DFT results

Formula  Symmetry  Case  Functional  Remark  Result
hexagonal gallium nitride  -  Co_i defect, overall spin moment 3 μB when the defect charge is +2, 2 μB when it is +1  r²SCAN  such energies were too low in their lab check  vertical emission energy for radiative capture of an electron by the defect in charge state +2 1.35 eV; vertical hole photoionization energy of the defect in charge state +2 1.02 eV
the reaction AlClF2* → AlF2* + Cl* on Al-terminated RuAl(100)  -  -  r²SCAN+rVV10//rev-vdW-DF2  the same calculation in rev-vdW-DF2 missed its lab check  activation barrier relative to the adsorbed reactant 1.26 eV; TS energy vs. gas-phase reactant -1.81 eV
InGaZnO4 in the amorphous state  -  O atom (neighbours Ga at 1.87 Å (which has 4 O), Zn at 2.09 Å (3 O), In at 2.09 Å (6 O); 3.26 Å from the defect) at an O vacancy (charge 0; the missing O was bonded to 2 Ga and 1 Zn; nearest metals Ga at 2.3 Å, Zn at 2.7 Å, Ga at 3.1 Å, Ga at 3.2 Å and Zn at 3.5 Å), 1 eV broadening applied, energy calibrant: measured ZnO peak  r²SCAN with half a core hole  such values missed their lab check; a learned potential made the glass; includes a lasting rearrangement of the glass  onset energy of the oxygen K-edge NEXAFS spectrum at the 0.25 Mb level 531.61 eV; O K-edge XAS intensity-weighted average energy (IWAE, 528–548 eV) 538.45 eV; energy of the 1st of 2 peaks in the oxygen K-edge X-ray absorption spectrum 534.0 eV; hν at the 2nd of 2 O K-edge absorption maxima 538.6 eV
exchange equilibrium [SiO2(OH)2]^2- + C3H6O3 <=> [SiO(C3H4O3)(OH)2]^2- + H2O in aqueous medium  -  ligand, in any protonation state: L-lactate  DLPNO-CCSD(T)/CBS//B3LYP-D4 plus ωB97M-V/SMD solvation with no outer waters  not checked against measurements, and ωB97M-V/SMD's mean absolute error on binding constants is 8.1 log units  log Keq at 25 °C 14.4
reaction Sc(CH3CH(CH2)CH3)Cl2* → Sc(CH3C(CH2)CH3)Cl2* + H* on Al/Sc-terminated Al3Sc(111)  -  -  harmonic transition-state theory on rev-vdW-DF2  this method missed its lab check on barriers; the barrier may be too low, as DFT didn't follow the whole path  log₁₀ of the forward rate constant kf (s⁻¹) at 200 °C 8.7; log₁₀ of the forward rate constant kf (s⁻¹) at 300 °C 9.5; log₁₀ of the forward rate constant kf (s⁻¹) at 400 °C 10.0; log10 of the reverse rate constant in s⁻¹ at 300 °C, per site at unit coverages 7.0
planar-constrained hexagonal h-AlN with 8.33% of the cations replaced by Gd  -  zero stress, one Al44Gd4N48 special quasirandom structure (SQS)  HSE06 on r²SCAN+rVV10 geometries  not checked against measurements; 4f levels left out  valence band offset relative to the wurtzite phase (anion-aligned) 0.98 eV; lowest unoccupied level relative to that of the wurtzite phase, aligned at the anions 0.01 eV
amorphous MoO3 with 4.1 OH per nm² (a model of molybdenum's native oxide)  -  reaction EtOH → OEt* + H* (by O-H scission; EtOH = ethanol), 1.46 nm² cell  ωB97M-V//r²SCAN+rVV10  r2SCAN+rVV10 missed its lab check on barriers; a lower path may exist; one patch of a glass that a learned potential made  ETS − EIS, with the adsorbed state as initial state (IS) 1.17 eV; transition-state level, with the zero of energy at the separated reactants 0.15 eV
amorphous In-Ga-Zn oxide (In:Ga:Zn = 3:1:1)  -  O atom (bonded to 2 In, 1 Ga and 1 Zn; 3.84 Å from the defect) at an O vacancy (charge 0; the missing O was bonded to 2 In and 1 Zn; nearest metals In at 2.0 Å, Zn at 2.1 Å, In at 2.6 Å, In at 2.7 Å and Ga at 3.4 Å)  LAK on r²SCAN geometries  such values missed their lab check; a learned potential made the glass; it may ionize in a larger cell  oxygen-17 quadrupolar coupling C_Q -2.28 MHz
isolated H⁰–Ag⁰ atom pair  -  lowest state found, E(AB) − E(A) − E(B)  scalar-relativistic ωB97M-V  not checked against measurements  interaction energy at a separation of 0.05 Å 8839.0 eV; interaction energy at a separation of 0.07 Å 5520.9 eV; interaction energy at a separation of 0.1 Å 3212.9 eV; interaction energy at a separation of 0.125 Å 2219.0 eV; interaction energy at a separation of 0.15 Å 1610.0 eV; interaction energy at a separation of 0.2 Å 947.6 eV
one Ta atom on a free-standing trigonal-prismatic (1H) WSe2 monolayer lacking one Se atom in the upper face and the Se atom directly beneath it  -  -  r²SCAN+rVV10  not checked against measurements; leaving the opening costs more  through-sheet diffusion barrier from where the atom lands 2.16 eV
bare TiN(100) surface  -  RuO4 adsorbed on a full inhibitor layer of benzotriazole (bound by benzotriazole → C6H4N3* + ½ H2; 5.0 per nm²), 1.78 nm² surface unit cell  transition-state theory on rev-vdW-DF2//r²SCAN+rVV10  not checked against measurements; it binds more strongly between the inhibitors; the adsorbed precursor is ionized, so this holds only at about one per cell; with estimated vibrations  Arrhenius Ea for molecular desorption at 250 °C 0.55 eV; log10 k_des (k_des in s⁻¹) for desorption of the intact molecule at 150 °C 8.9; log10 k_des (k_des in s⁻¹) for desorption of the intact molecule at 250 °C 10.1; log10 k_des (k_des in s⁻¹) for desorption of the intact molecule at 350 °C 11.0
layer of adsorbed CO on N-terminated ε-TaN(10-11)  -  1.12 nm² surface supercell  rev-vdW-DF2  at best metastable in rev-vdW-DF2; lies above a mixture of thinner and denser layers in rev-vdW-DF2  φ (coverage 11.6 nm⁻²) 6.08 eV; average net Bader charge on each adsorbate at 11.6 nm^-2 -0.24 e; φ (coverage 12.5 nm⁻²) 6.01 eV; average net Bader charge on each adsorbate at 12.5 nm^-2 -0.28 e
amorphous In-Ga-Zn oxide (In:Ga:Zn = 2:1:1)  -  O atom (bonded to 3 In; 3.48 Å from the defect) at interstitial H (charge -1; as a hydroxyl; nearest metals Zn at 2.5 Å, Zn at 2.6 Å, In at 2.6 Å, In at 2.8 Å and Ga at 2.8 Å)  HSE06 on r²SCAN geometries  such values missed their lab check; a learned potential made the glass; metals trap two of the electrons, and in HSE06 such forms are almost never as stable as charge +1; includes a lasting rearrangement of the glass  oxygen-17 quadrupolar coupling C_Q 5.15 MHz
unsupported (010) nanosheet comprising 6 cationic layers of orthorhombic Pca21-HfO2  -  polar axis [001], HF-covered surfaces (2 HF/26 Å² each)  HSE06 on r²SCAN+rVV10 geometries  not checked against measurements; sensitive to the arrangement of H; the k-mesh can miss a band edge  average ionization potential of the two surfaces 8.77 eV; electron affinity E_vac − EC (avg. of both sides) 2.53 eV; theoretical energy band gap (counting any surface states) 6.24 eV
Co  P63/mmc  cleavage through a sheet of Ru on Co sites in the (0001) plane, 4.78 Ru per nm² or 1 per 4 primitive cells of the plane, neutral cell, cut between atomic planes 1.98 Å apart  PBEsol  -  largest magnetic moment on any atom after rigid separation by 2.2 Å 1.77 μB; maximum local magnetic moment at large rigid separation 1.77 μB
5-layer stack of GaS in AbbA CaaC AbbA CaaC AbbA stacking  -  bottom-up stacking notation, uppercase anions  r²SCAN+rVV10  not checked against measurements  theoretical energy band gap 2.04 eV
amorphous In-Ga-O with In:Ga = 1:5  -  Ga atom (bonded to 4 O; 2.38 Å from the defect) at interstitial H (charge -1; as H on metal; nearest metals Ga at 1.6 Å, Ga at 2.0 Å, Ga at 2.4 Å, In at 3.1 Å and Ga at 3.2 Å)  r²SCAN  not checked against measurements; a learned potential made the glass; usually not the lowest form at this charge; without the cell's charged background, about 0.2 eV higher per unit of positive charge; with the core hole its sign may differ  initial-state ΔBE(Ga 1s) vs. the Ga mean in the defect-free film -0.32 eV; Ga 1s binding energy shift without final-state effects, relative to the same atom in the absence of the defect 0.08 eV
Hf2Si  I4/mcm  Hf on Si's site  PBEsol + dilute-defect thermodynamics  not checked against measurements  apparent activation energy of defect formation at 300 °C in the perfectly stoichiometric compound 3.44 eV; effective formation energy at 300 °C with 0.2 at.% excess Hf 0.00 eV; effective formation energy at 300 °C with 0.2 at.% excess Si 6.03 eV
aluminum nitride (AlN)  P6_3mc  Mg substituting for Al at a mixed (a+c) threading dislocation, b = 1/3⟨11-23⟩, line direction [0001], slip plane (1-100), lowest-energy core found, one defect every 10.0 Å along the line  r²SCAN  this method missed its lab check in Si; may not be converged with the cell's size  binding energy to the dislocation (positive = attractive) at a Fermi level 0.9 eV above the VBM 2.12 eV; binding energy to the dislocation (positive = attractive) at a Fermi level 3.58 eV above the VBM 1.25 eV
aluminum (Al)  Fm-3m  interstitial N paired with Mo substituting for Al, cell with 108 lattice sites, defect–defect distance 3.50 Å, 2 bridging host atoms, N 4-fold coordinated to Al  r²SCAN  not checked against measurements; the interaction reaches far, so further shells and periodic images may matter; may not be converged with the k-mesh  binding energy (positive for attraction) -0.124 eV
electron-impact ion-pair formation from gas-phase W(C6H6)(CO)3 producing W(C6H6)(CO)2⁻ and CO⁺  -  -  r²SCAN-D4//ωB97X-D3(BJ)  not checked against measurements  thermochemical threshold Eth(0 K) 15.15 eV
tetragonal (P42/nmc) Hf0.5Zr0.5O2 with Ge on 18.8% of the cation sites  -  stress-free, one quasi-random Hf13Zr13Ge6O64 cell  r²SCAN  the same calculation in r2SCAN+rVV10 missed its lab check; the tetragonal cell is distorted, and is tetragonal only on average  orientationally averaged static dielectric constant, clamped cell 27.7; smallest eigenvalue of the static εr tensor at zero strain change 17.1; middle principal static relative permittivity at fixed strain 28.5; maximum principal value of the clamped static dielectric tensor (constant strain) 37.3
Cu substituting for Si at the (211) twin boundary in C11b MoSi2  -  one solute atom per 0.85 nm²  RPBE  not checked against measurements  change in ideal work of separation per segregant atom, Rice-Wang thermodynamic model, segregant at its most favourable site on either fracture surface (negative if embrittling) 0.23 eV
amorphous Si3N4, surface groups: 4.3 NH2/nm² + 4.3 NH/nm²  -  MoO2Cl2 adsorbed on a full inhibitor layer of butyltrihydroxysilane (bound by Si(nBu)(OH)3 + NH2* → SiC4H11O3* + NH3; 3.4 per nm²), 1.16 nm² surface unit cell  r²SCAN+rVV10  not checked against measurements; one patch of a glass that a learned potential made; the slab has a lower form  adsorption energy for molecular (undissociated) adsorption, negative if favourable -0.59 eV